Simulation summary

r²SCAN+rVV10 run on chalcopyrite NaPN2 [I-42d] finished: shear modulus of elasticity = 92 GPa, E-modulus = 228 GPa